extra Ga atom in OSG (SiCOH) with a methyl group on every Si, in the +2 charge state, mean over the most stable site of each cell by r2SCAN meta-GGA (remark: this method missed its lab check; the glass is a bond-switching model) -> distance between Ga and the closest atom 2.00 Å
restructured a-Si$_3$N$_4$ with NH$_2$ and NH, recoil ejection of H from the surface, primary knock-on atom H in the topmost position, 1 H–N bond to the slab, directed along the normal toward vacuum, 1.16 nm² cell, 0 K by r²SCAN+rVV10 on r²SCAN geometries (remark: not checked against measurements; a learned potential made the glass) -> unrelaxed binding energy of H (cost of removal as a neutral atom, all atoms fixed) 5.18 eV
BN (F-43m), C on B's site, charge -1, C relaxed off the site, no free-carrier scattering by HSE06 (partly with r²SCAN force constants) + T-matrix and Boltzmann transport (remark: the same calculation in r2SCAN missed its lab check on dopants that give free carriers; the defect's scattering is probably a little low) -> lattice contribution to the thermal conductivity at 300 K with 1 × 10¹⁷ defects per cm³ 904 W m-1 K-1, lattice thermal conductivity (LTC) with 1 × 10^18 defects/cm^3 at T = 300 K 893 W m-1 K-1, κ$_{lat}$(300 K) at a defect concentration of 1×10¹⁹ cm⁻³ 808 W m-1 K-1, phonon thermal conductivity at 300 K and a defect density of 1 × 10²⁰ cm⁻³ 500 W m-1 K-1, lattice thermal conductivity at 300 K for a defect concentration of 1 × 10²¹ cm⁻³ 224 W m-1 K-1
amorphous In-Zn-O with In:Zn = 1:2, O atom (bonded to 1 In and 3 Zn; 3.17 Å from the defect) at interstitial H (charge +1; as a hydroxyl; nearest metals Zn at 2.5 Å, In at 2.5 Å, In at 2.7 Å, In at 2.7 Å and In at 2.8 Å) by LAK on r²SCAN geometries (remark: such values missed their lab check; a learned potential made the glass) -> C_Q(¹⁷O) 1.84 MHz
Ga dangling bond (backed by three N) with added H near the interface of SiO2 on the polar faces of Al0.25Ga0.75N, depth 0.5 Å in Al$_{0.25}$Ga$_{0.75}$N from interface 1 between metal-polar (0001) Al$_{0.25}$Ga$_{0.75}$N and SiO$_2$ by r2SCAN meta-GGA (remark: one site in one model; a lower structure may be missing; not checked against measurements) -> defect passivation energy with a reservoir of H$_2$ molecules and a mid-gap Fermi level in Al$_{0.25}$Ga$_{0.75}$N (negative for an exothermic reaction) -0.02 eV
m-HfO$_2$, F on the O site paired with F on the O site (F$_{O}$–F$_{O}$), charge -1, spin 1/2, on the O site with 3 Hf at a mean 2.08 Å and the O site with 3 Hf at a mean 2.08 Å, about C1 symmetry, nucleus: Hf with 6 O at 2.03 to 2.39 Å and 1 F at 2.33 Å, 3.56 Å from the atom with the most spin by DD-PBE0 on HSE06 geometries (remark: hardly checked against measurements for such a metal; the orbital term is left out, and may be large; the isotropic part lacks core polarization) -> A$_{iso}$(¹⁷⁷Hf) -33.0 MHz, ¹⁷⁷Hf anisotropic hyperfine parameter b (A∥ = a + 2b) -1.36 MHz
a-InGaZnO$_4$ obtained at a quenching rate of 270 K ps⁻¹, In atom (neighbours O at 2.02, 2.09, 2.11, 2.17 and 2.22 Å; nearest metal Zn at 3.04 Å; 4.54 Å from the defect) at interstitial H (charge 0; as H on metal; nearest metals Zn at 1.7 Å, Zn at 1.9 Å, In at 2.7 Å, Ga at 2.9 Å and Ga at 3.1 Å) by r2SCAN meta-GGA (remark: a learned potential made the glass; the structure isn't a minimum in HSE06; this method's Ga and In couplings were 30 to 70% too small in two measured radicals; the isotropic part lacks core polarization; this form is never the stable one in HSE06) -> isotropic hyperfine interaction with the indium-115 nucleus -32.7 MHz, weakest principal hyperfine coupling to the indium-115 nucleus -30.7 MHz, intermediate-magnitude principal value of the ¹¹⁵In hyperfine tensor -33.2 MHz, principal ¹¹⁵In hyperfine coupling constant of greatest magnitude -34.2 MHz
ZrN (Fm$\bar{3}$m, #225), Ni diffusion via vacancies, substitutional on the Zr site, paired with V_Zr by RPBE on r²SCAN geometries (remark: the same calculation in r2SCAN missed its lab check) -> activation energy of diffusion at a fixed vacancy concentration 2.41 eV
amorphous SiO$_2$ with 4.1×10¹⁴ OH/cm², reaction C4H12NOSi* + H* → C4H13NOSi at a full inhibitor layer of bis(dimethylamino)dimethylsilane (bound by SiMe2(NMe2)2 + H* → SiC4H12N* + C2H7N; 2.1 per nm²), cell footprint 1.45 nm² by r²SCAN+rVV10 (remark: one patch of a glass that a learned potential made; the slab has a lower form) -> Bader partial charge on the reacting Si atom in the transition-state structure 3.32 e, Bader partial charge on the reacting H atom in the transition-state structure 0.67 e
the gas-phase dissociation BF(NH2)2⁺ → BF(NH2) + NH2⁺ by ωB97M-V//ωB97X-D3(BJ) (remark: not checked against measurements) -> E$_{diss}$ at 0 K 7.09 eV
wz-GaN with a cation-site Sc concentration of 8.33%, σ = 0, Ga$_{44}$Sc$_4$N$_{48}$ SQS (one configuration), homogeneous P reversal, wurtzite → h-BN-like → inverted wurtzite by DFT-LDA (remark: not checked against measurements) -> activation barrier for ferroelectric switching 402.7 meV per formula unit, energy difference between the reversed and initial states at fixed dopant positions -0.1 meV per formula unit
wurtzite ZnO (P6$_3$mc, #186), Au on the Zn site (Au$_{Zn}$), charge 0, spin 1/2, about Cs symmetry, nucleus: O with 4 Zn at 1.97 to 2.00 Å, 5.31 Å from the atom with the most spin by HSE06 hybrid DFT (remark: rough, as it's sensitive to the k-mesh) -> oxygen-17 hyperfine interaction tensor eigenvalue closest to zero -1.99 MHz, ¹⁷O A-tensor eigenvalue of intermediate magnitude -1.99 MHz, largest-magnitude principal value of the ¹⁷O hyperfine tensor -6.07 MHz, core-polarisation term of the isotropic ¹⁷O HFCC 1.05 MHz
bare Ru(0001), bis(diethylamino)silane adsorbed on a full inhibitor layer of aniline (bound by aniline → C6H6N* + ½ H2; 1.9 per nm²), 1.57 nm² cell by r²SCAN+rVV10 -> shortest adsorbate–surface Si–Ru distance (Si of the adsorbate, Ru of the surface) 2.36 Å, shortest adsorbate–surface H–Ru distance (H of the adsorbate, Ru of the surface) 1.65 Å, height of the precursor's Si relative to the undisturbed layer's topmost non-H atom 0.0 Å, q$_{Bader}$ of the adsorbed molecule -0.06 e
ionizing electron–Al(OH)$_2$ collision in the gas phase that yields the Al(OH) cation, a neutral OH fragment and 2 free electrons by r²SCAN-D4//ωB97X-D3(BJ) (remark: not checked against measurements) -> thermochemical threshold at 0 K 12.29 eV
an O vacancy with added H near the interface of amorphous SiO2 on amorphous InGaZnO4 (model 2), 0.5 Å into the amorphous InGaZnO4 from interface 1 by HISS (remark: one site in one model; the passivant doesn't stay bonded at the defect; includes a wider rearrangement of the stack; the same calculation in HSE06 missed its lab check) -> (+3/+1) charge transition level above the VBM of amorphous InGaZnO$_4$ 3.03 eV
TiN(001)/a-ZrO$_2$/TiN(001) stack, N atom (bonded to 5 Ti at 2.06 to 2.14 Å; in the electrode's outer plane) in a stack by PBEsol ΔSCF on r²SCAN geometries (remark: atoms' shifts narrowly missed their lab check; one small model of the interface; the stack has a lower, rebuilt form) -> binding energy of the nitrogen 1s core level from the Fermi energy, calibrated using one experimental line 396.88 eV, E$_B$(N 1s) − mean E$_B$(N 1s, electrode interior) -0.51 eV, N 1s XPS shift (initial-state part, referenced to the average peak position inside the electrode) -0.41 eV, N 1s BE shift due to final-state effects, relative to the mean BE inside the electrode -0.10 eV
fluorinated α-Al2O3(0001), with 15.3 F per nm², reaction Al* + 3 F* + H2(g) → Al vacancy + AlHF2(g) + HF(g) at a top Al atom (originally bonded to 3 O and 3 F), 1.37 nm² cell by HSE06-D3(BJ)//r²SCAN+rVV10 (remark: r2SCAN+rVV10 missed its lab check on which materials etch) -> ΔE$_{rxn}$ per atom removed (overall reaction) 6.05 eV
two-atom system of uncharged Si and Te in free space, most stable electronic state found, E = 0 for the dissociated atoms by scalar-relativistic r²SCAN (remark: not checked against measurements) -> pair interaction energy at an interatomic distance of 0.25 Å 7760.4 eV, pair interaction energy at an interatomic distance of 0.3 Å 5177.4 eV, pair interaction energy at an interatomic distance of 0.35 Å 3585.8 eV, pair interaction energy at an interatomic distance of 0.4 Å 2527.0 eV, pair interaction energy at an interatomic distance of 0.45 Å 1828.2 eV, pair interaction energy at an interatomic distance of 0.5 Å 1359.5 eV
the reaction SiI3* → SiI2* + I* on Si-terminated tetragonal MoSi2(112) by harmonic transition-state theory on RPBE//rev-vdW-DF2 (remark: a pose with a barely broken bond is lower) -> log10 of the site-normalized backward rate constant in s⁻¹ at unit coverages, 300 °C 6.0
surface reaction Mo(OH)F$_4$_ads → MoOF$_4$_ads + H_ads on single-crystal Mo(110) by harmonic transition-state theory on r²SCAN+rVV10//rev-vdW-DF2 (remark: the same calculation in rev-vdW-DF2 missed its lab check on barriers) -> log10 of the forward rate constant in s⁻¹ at 200 °C 4.2, log10 of the forward rate constant in s⁻¹ at 300 °C 5.9, log10 of the forward rate constant in s⁻¹ at 400 °C 7.1, log10 of the site-normalized backward rate constant in s⁻¹ at unit coverages, 300 °C -1.8
polar orthorhombic (Pca21) ZrO2 with Ti on 12.5% of the cation sites, (111) film at 0% biaxial strain, one quasi-random Zr28Ti4O64 cell, single domain, axis 1 the long one and 3 along the polarization as counted from fluorite by DFT (PBEsol) (remark: not checked against measurements) -> elastic stiffness constant C$_{44}$ 75 GPa, elastic stiffness constant C$_{55}$ 68 GPa, elastic stiffness constant C$_{66}$ 111 GPa
gaseous ReS, name: rhenium monosulfide by PBE0-D3(BJ)//ωB97X-D3(BJ) (remark: not checked against measurements; includes a large, rough spin-orbit shift) -> VDE (anion) 1.92 eV
AlMe2Cl adsorbed on bare β-Ga2O3(010), molecular adsorbate, areal density 0.73 nm⁻² by ωB97M-V//r²SCAN+rVV10 (remark: not checked against measurements; counts from the monomer, though the vapour can be largely dimers; the surface is metastable, as it has a lower form; at best metastable, as a reacted form is lower in r2SCAN+rVV10) -> E$_{ads}$ (negative for stable adsorption) -3.12 eV
amorphous indium gallium zinc oxide with an atomic ratio of In:Ga:Zn = 4:1:1, O atom (of a hydroxyl; neighbours Ga at 1.90 Å (which has 4 O), Zn at 2.10 Å (5 O); H at 0.977 Å; 0.98 Å from the defect) at interstitial H (charge -1; as a hydroxyl; nearest metals Ga at 2.3 Å, In at 2.4 Å, In at 2.6 Å, Zn at 2.7 Å and In at 2.7 Å) by LAK ΔSCF on r²SCAN geometries (remark: a learned potential made the glass; metals trap two of the electrons, and in HSE06 such forms are almost never as stable as charge +1; without the cell's charged background, about 0.2 eV higher per unit of positive charge) -> ΔBE(O 1s) relative to the O mean in the defect-free film 1.51 eV
Σ35 (513)[11-2] symmetric tilt grain boundary in fcc Al by DFT (PBEsol) (remark: not checked against measurements) -> separation work 1.85 J m⁻²
one Ir atom on free-standing graphene with a trivacancy, at its final position after adsorption by r²SCAN+rVV10 (remark: the spin state depends on the k-mesh) -> Ir magnetic moment (Hirshfeld) 0.00 μ_B, total spin moment M$_{tot}$ 0 μ_B
scission of CH$_3$NHCH$_2$* into CH$_3$NHCH* and H* on the (100) face of the δ phase of Ni$_2$Si terminated by Ni (axes b < a < c) by harmonic transition-state theory on rev-vdW-DF2 (remark: this method missed its lab check on barriers) -> log10 of the forward rate constant in s⁻¹ at 200 °C 6.7, log10 of the forward rate constant in s⁻¹ at 300 °C 7.9, log10 of the forward rate constant in s⁻¹ at 400 °C 8.7, log10 of the site-normalized backward rate constant in s⁻¹ at unit coverages, 300 °C 9.3
Cu$_2$Sc (I4/mmm, #139), (101)-oriented single crystal, current in the (101) plane at 90° to [010], completely diffuse boundary scattering at the surfaces by r²SCAN + a Boltzmann size-effect model (remark: not checked against measurements; its bulk resistivity comes from a calculation that missed its lab check) -> thin-film resistivity at 295 K and 5 nm thickness 30.4 uOhm cm, thin-film resistivity at 295 K and 10 nm thickness 22.4 uOhm cm, thin-film resistivity at 295 K and 20 nm thickness 18.2 uOhm cm
the gas-phase dissociative electron attachment e⁻ + NiCl(OH) → NiCl + OH⁻ by r²SCAN-D4//ωB97X-D3(BJ) (remark: not checked against measurements) -> thermochemical threshold at 0 K 2.48 eV
hydroxylated monoclinic ZrO2(-111), with 4.5 bridging OH per nm², O atom (in C3H5O2; bonded to C; accepting 2 H bonds from O) of reacted EtCOOH (split into C3H5O2 (on Zr) and H (on O)), coverage 0.75 per nm² by r²SCAN+rVV10 (remark: other products may be lower) -> bond distance R(O–C) 1.25 Å, shortest H-bond length H···A (accepted from O) 1.58 Å, vertical distance above the highest heavy atom of the adsorbate-free surface 1.5 Å
reaction TiBr4* + Al* → TiBr3* + AlBr* on Al-terminated γ-TiAl(110) by rev-vdW-DF2 (remark: this method missed its lab check) -> E$_a$ relative to separately adsorbed reactants 0.08 eV
gaseous SiCl(NH2), name: amidochlorosilicon by binary-encounter-Bethe (BEB) theory on Hartree-Fock orbitals with an ωB97M-V threshold (remark: not checked against measurements) -> total cross section for ionization by electron impact at 70 eV 8.90 Å², total cross section for ionization by electron impact at 100 eV 8.47 Å², total cross section for ionization by electron impact at 200 eV 6.51 Å², total cross section for ionization by electron impact at 500 eV 3.72 Å², total cross section for ionization by electron impact at 1000 eV 2.23 Å²